Computed values

crystal & space group & functional & remark & result \\
\hline
Sc₂Zr₂Au & I4/mmm & HSE06 & doubtful: it includes the strain energy of another functional's geometry & energy of formation -0.3 eV per atom \\
SrCu₄P₂ & R3̄m & MACE-MPA-0 (machine-learned potential) & - & volume 16 Å³ per atom \\